Within HISS, Cd3ZnS3Te (Pm) is found to have a theoretical minimum vertical band gap of 2.119 eV.
MgPb₂SnSe₄ (C2/m, no. 12) (under 1 GPa pressure) was studied in HSE06, where its theoretical minimum vertical band gap equals 0.908 eV.
Within PBEsol, Sc₂InAlN₄ (Cmmm, no. 65) is found to have a theoretical minimum vertical band gap of 0.850 eV.
Ga₂B₂AsP₃ (Pm, no. 6) was studied in r2SCAN, where its theoretical minimum vertical band gap equals 0.782 eV.
layered LiCoO2 (R-3m) (+2.4% uniaxial strain along [1-100]) was studied in SCAN+rVV10, where its theoretical minimum vertical band gap equals 2.315 eV.
SOCl₂ (P2₁/m, no. 11) was studied in HSE03, where its theoretical minimum vertical band gap equals 4.569 eV.
Within HSE06+D3, AgNCO (Cmcm, no. 63) ((010)-plane biaxial strain: +1.6%) (remark: doubtful: it relaxed to a cell whose proportions differ from the given one's by over 8%) is found to have a theoretical minimum vertical band gap of 3.743 eV, an elastic strain energy of 0.351 meV/atom and an average in-plane stress (σxx + σyy)/2 (tensile > 0) of 0.432 GPa.
In₅AlP₄As₂ (P3m1, no. 156) (+2.4% biaxial strain in (0001), no Poisson relaxation) was studied in HSE06, where its theoretical minimum vertical band gap equals 1.042 eV, its elastic strain energy equals 14.48 meV/atom and its average in-plane stress (σxx + σyy)/2 (tensile > 0) equals 3.575 GPa.